With DFT-r2SCAN, we obtain for K1 Na2 P1 (R3m, No. 160) a volume per atom of 30 Å³/atom. With DFT-HSE06, we obtain for Ag4Sn2S2Te3Se (P1) a volume per atom of 30 Å³/atom. With DFT-PBEsol, we obtain for LaIn2Al2 (I4/mmm) a volume per atom of 24 Å³/atom. Calculations on H4 Sn1 (C2/c, No. 15) (at 2 GPa) with rVV10 yield a volume per atom of 12 Å³/atom.